Computed values

With r²SCAN+U, we obtain for NaBa3NpO6 in R-3c, No. 167 a mean Bader basin volume (Na) of 8.9 Å³, a mean Bader basin volume (Ba) of 24.9 Å³, a mean Bader basin volume (Np) of 14.5 Å³ and a mean Bader basin volume (O) of 16.4 Å³.
With r2SCAN, we obtain for Ni6RhPt in P4/mmm, No. 123 a field gradient Vzz (Rh) of -0.65 ×10²¹ V/m² and a field gradient's asymmetry (Rh) of 0.00.
Calculations on CaTi2Ir3 in P4/mmm with r2SCAN yield an electrons per atom (filled shells, Ti 3d) of 2.8, a band centre from the Fermi level (filled shells, Ti 3d) of -3.35 eV, an electrons per atom (filled shells, Ir 5d) of 8.1 and a band centre from the Fermi level (filled shells, Ir 5d) of -3.29 eV.
Calculations on NiRh2O6 in P-31m, No. 162 with HSE06 yield a calculated gap of one spin of 3.92 eV.
Calculations on C16H26Cu2N4O12 in P-1 with r²SCAN+rVV10 yield an electrons per atom (filled shells, C 2p) of 2.5, a band centre from the valence band top (filled shells, C 2p) of -5.71 eV, an electrons per atom (filled shells, O 2p) of 4.8 and a band centre from the valence band top (filled shells, O 2p) of -4.31 eV.
Calculations on ScHfZn6 in Amm2 with r2SCAN yield a states at Fermi level with spin-orbit coupling of 0.37 per eV per atom and a cohesive energy with spin-orbit coupling of 2.64 eV/atom.
With r2SCAN, we obtain for Nd3VO4Se3 in Pm, No. 6 an electron mass (at 13° from c) of 1.2 m_e, an electron mass (at 13° from the normal to the bc plane) of 4.2 m_e and an electron mass (along b) of 7.7 m_e.
Calculations on Fe2InSnO6 in P1 with HSE06 yield a calculated band gap of 1.31 eV.
With r2SCAN, we obtain for Pd5AlSn in P4/mmm, No. 123 a states at the Fermi level of 0.28 per eV per atom.
With r²SCAN+rVV10, we obtain for Bi2MoO4(TeO3)2 in C2/c an electron mass (along b) of 1.0 m_e, an electron mass (at 2° from the normal to the ab plane) of 1.7 m_e and an electron mass (at 2° from a) of 9.6 m_e.
Calculations on Tl2MnI2Br4 in C2/m, No. 12 with HSE06 yield a calculated band gap of 0.42 eV.
With r2SCAN, we obtain for Ca12Cu6Al in Im-3 an electrons per atom (filled shells, Cu 3d) of 9.9, a band centre from the Fermi level (filled shells, Cu 3d) of -3.03 eV, an electrons per atom (filled shells, Al 3p) of 3.7 and a band centre from the Fermi level (filled shells, Al 3p) of -0.95 eV.
Calculations on Y4Pd3Ag in Pmm2, No. 25 with r2SCAN yield a formation energy of -0.77 eV per atom.
Calculations on Sc2Ir2Ga in Immm, No. 71 with r2SCAN yield a plasma frequency of 3.85 eV, a rms Fermi velocity of 4.76 ×10⁵ m/s, a resistivity times mean free path of 17.0 ×10⁻¹⁶ Ω m², a lowest plasma frequency of 2.91 eV, a highest plasma frequency of 5.14 eV and a resistivity times mean free path along best axis of 10.4 ×10⁻¹⁶ Ω m².
Calculations on AgZn4Ga3 in C2/m, No. 12 with r2SCAN yield a nearest neighbours (Zn–Zn) of 2.53 Å, a nearest neighbours (Zn–Ga) of 2.54 Å, a nearest neighbours (Ag–Zn) of 2.63 Å and a nearest neighbours (Ga–Ga) of 2.64 Å.
Calculations on LaPdSi3 in P2/m, No. 10 with r2SCAN yield a colour CIELAB (L*) of 76, a colour CIELAB (a*) of -1, a colour CIELAB (b*) of 1 and a colour CIELAB (C*) of 2.